Calculated properties

1. monoclinic InGaS₃ in Cc, (201) surface plane: r2SCAN+rVV10 surface energy 0.54 J m⁻²
2. monoclinic Cu₃AsTe₄ in Cm, (201̄) surface plane: r2SCAN+rVV10 surface energy 0.32 J m⁻²
3. hexagonal arsenic telluride in P6₃cm, (112̄0) surface plane: r2SCAN+rVV10 surface energy 0.28 J m⁻²
4. orthorhombic CdSbAs in I2₁2₁2₁, (211) surface plane: r2SCAN+rVV10 surface energy 0.60 J m⁻²
5. rhombohedral Ir₃B in R3̄c, (112̄6) surface plane: r2SCAN surface energy 2.20 J m⁻²
6. hexagonal Zr₂Ir₃Pt₃ in P6₃/mmc, (0001) surface plane: r2SCAN surface energy 2.34 J m⁻²
7. BC3N in R3m, (11-20) surface: r2SCAN surface energy 4.35 J m⁻²
8. cubic KCo₃Os₄O₁₂ in Im3̄, (211) surface plane: r2SCAN surface energy 1.34 J m⁻²